Simulation summary

O_i in tetragonal Cu3YBa2O6 (space group P4/mmm, tetragonal) was studied in r2SCAN, where its binding energy of an extra oxygen atom to the host lattice equals 1.12 eV, its V(host + one O atom) − V(host) equals 0.2 Å3, its change in total magnetization of the cell upon insertion of one O atom equals 0.00 Bohr magnetons and its magnitude of the relaxation volume of a single O interstitial equals 0.2 Å3.

O_i in intermetallic TiCuSn (space group P63mc, hexagonal) was studied in r2SCAN, where its binding energy of an extra oxygen atom to the host lattice equals 1.91 eV and its V(host + one O atom) − V(host) equals 12.6 Å3.

Within BEEF-vdW, O_i in titanium iron silicide TiFeSi (space group Ima2, orthorhombic) is found to have a binding energy of an extra oxygen atom to the host lattice of 1.78 eV, a V(host + one O atom) − V(host) of 5.1 Å3 and a change in total magnetization of the cell upon insertion of one O atom of -0.32 Bohr magnetons.

Interstitial O in LaCuO2 (space group P63/mmc) was studied in r2SCAN, where its binding energy of an extra oxygen atom to the host lattice equals 1.21 eV, its V(host + one O atom) − V(host) equals -0.4 Å3, its change in total magnetization of the cell upon insertion of one O atom equals 2 Bohr magnetons and its magnitude of the relaxation volume of a single O interstitial equals 0.4 Å3.

Within LDA, O_i in rubidium potassium niobium oxide Rb6K2Nb2O9 (space group P-1, triclinic) is found to have a binding energy of an extra oxygen atom to the host lattice of 1.27 eV, a V(host + one O atom) − V(host) of 19.2 Å3 and a change in total magnetization of the cell upon insertion of one O atom of 0.00 Bohr magnetons.

Within r2SCAN, interstitial O in ZrPtAu (space group I4mm) is found to have a binding energy of an extra oxygen atom to the host lattice of 0.94 eV, a V(host + one O atom) − V(host) of 11.3 Å3 and a change in total magnetization of the cell upon insertion of one O atom of 0.00 Bohr magnetons.

Within r2SCAN, O_i in cesium gadolinium oxide Cs5GdO4 (space group Cm, monoclinic) is found to have a binding energy of an extra oxygen atom to the host lattice of 0.93 eV, a V(host + one O atom) − V(host) of 6.9 Å3 and a change in total magnetization of the cell upon insertion of one O atom of 0.00 Bohr magnetons.

O_i in 2H-InCuO2 was studied in r2SCAN, where its binding energy of an extra oxygen atom to the host lattice equals 0.75 eV, its V(host + one O atom) − V(host) equals 1.8 Å3, its change in total magnetization of the cell upon insertion of one O atom equals 2 Bohr magnetons and its magnitude of the relaxation volume of a single O interstitial equals 1.8 Å3.

O_i in sodium strontium gadolinium oxide NaSr2GdO4 (space group Cmmm, orthorhombic) was studied in r2SCAN, where its binding energy of an extra oxygen atom to the host lattice equals -0.05 eV, its V(host + one O atom) − V(host) equals 9.5 Å3 and its change in total magnetization of the cell upon insertion of one O atom equals 0.00 Bohr magnetons.

Within r2SCAN, O_i in K2VO6P (space group P21/c, monoclinic) is found to have a binding energy of an extra oxygen atom to the host lattice of -0.65 eV, a V(host + one O atom) − V(host) of 10.2 Å3 and a change in total magnetization of the cell upon insertion of one O atom of 0.00 Bohr magnetons.

Within r2SCAN, interstitial O in Sm6Cu16Al7 (space group Fm-3m) (remark: 4f moments left out) is found to have a binding energy of an extra oxygen atom to the host lattice of 6.41 eV, a V(host + one O atom) − V(host) of -7.6 Å3 and a change in total magnetization of the cell upon insertion of one O atom of 0.00 Bohr magnetons.

Within r2SCAN, interstitial O in K3PO4 (space group Pnma) is found to have a binding energy of an extra oxygen atom to the host lattice of -1.02 eV, a V(host + one O atom) − V(host) of 10.7 Å3 and a change in total magnetization of the cell upon insertion of one O atom of 0.00 Bohr magnetons.

O_i in barium niobium oxide Ba5Nb2O10 (space group C2, monoclinic) was studied in BEEF-vdW, where its binding energy of an extra oxygen atom to the host lattice equals 0.67 eV, its V(host + one O atom) − V(host) equals 8.6 Å3 and its change in total magnetization of the cell upon insertion of one O atom equals 0.00 Bohr magnetons.

Within r2SCAN, interstitial O in Cs2Rb6Sb2O9 (space group C2/m) is found to have a binding energy of an extra oxygen atom to the host lattice of 0.99 eV, a V(host + one O atom) − V(host) of 17.0 Å3 and a change in total magnetization of the cell upon insertion of one O atom of 0.00 Bohr magnetons.